First-principles data

ωB97X-D3(BJ) gives gas-phase ligand exchange between ReF6 and SiH2I2 to form ReF5I and SiH2FI a Re-F distance (reacting bond in the first reactant) of 1.82 Å, a Re-F Mayer bond order (reacting bond in the first reactant) of 1.07, a Hirshfeld charge on the Re in the first reactant of 0.92 e, a Si-I distance (reacting bond in the second reactant) of 2.41 Å, a Si-I Mayer bond order (reacting bond in the second reactant) of 1.18 and a Hirshfeld charge on the Si in the second reactant of 0.24 e.